According to r²SCAN, La2Si2O7 in C2/m has a magnetic moment per atom of 0.00 μB per atom.
At the r2SCAN+rVV10 level, orthorhombic Sr14Ge11N6 in Pmn2_1 shows a crystallographic density Dx of 4.68 g/cc, a decomposition energy (negative if stable) of 8 meV per atom, an E_coh of 4.06 eV/atom and a total DOS at the Fermi energy of 0.18 per eV per atom.
According to r²SCAN, orthorhombic Ta16B15 in Imm2 has a cell volume per atom of 11.6 Å3/atom.
According to r²SCAN, rhombohedral Be10O7N2 in R3m has a formation enthalpy of -2.48 eV/atom.
According to r²SCAN, monoclinic Sc7Ti2TaN10 (102) in C2/m has a surface energy of 1.46 J/m^2.
At the r2SCAN+U level, Rh2WO6 in P42/mnm shows a crystallographic density Dx of 8.30 g/cc and a decomposition energy (negative if stable) of -3 meV per atom.
According to Boltzmann equation in the hybrid HSE06, rutile SnO2 (temperature: 300, grain: 20) has an orientationally averaged κph at T = 300 K from the BTE with HSE06 force constants of 46.90 W m-1 K-1, a lowest directional lattice thermal conductivity at 300 K from the Boltzmann transport equation with HSE06 of 39.71 W m-1 K-1, a max-to-min anisotropy ratio of the phonon thermal conductivity at 300 K from HSE06 BTE calculations of 1.54, an average phonon linewidth as a percentage of frequency at 300 K from a BTE calculation at the HSE06 level of 0.69 %, an off-diagonal fraction κOD/κL at 300 K from phonon Boltzmann transport at the HSE06 level of 0.36 % and a directionally averaged HSE06 κL at 300 K with 20 nm grains of 12.3 W m-1 K-1. Experiment gives it a thermal conductivity of 30.3 W/(m K) (ceramic, 311 K, 98% SnO2, bulk density 6.62 g/cm3).
At the HSE06 level, tetragonal GdYH2O2 in P-4m2 (temperature: 300) shows a fractional four-phonon scattering rate Γ4/Γ_tot of heat-carrying phonons at 300 K from the HSE06 Boltzmann transport equation (BTE) of 3.9 % and a thermal-conductivity-weighted median phonon mean free path at 300 K from HSE06 BTE calculations of 173.5 nm.
According to r²SCAN, trigonal MgZr2N3 in P-3m1 has a formation enthalpy of -1.71 eV/atom.
According to r²SCAN, monoclinic Na2InAlSn4 in P2_1 has a crystallographic density Dx of 4.79 g/cc, a decomposition energy (negative if stable) of 4 meV per atom and an E_coh of 2.83 eV/atom.
At the r2SCAN+rVV10 level, trigonal RbHfNOF6 in P3m1 shows a cell volume per atom of 15.2 Å3/atom.
At the r²SCAN level, hexagonal Ta2CN (20-21) in P6_3/mmc shows a surface energy of 2.71 J/m^2.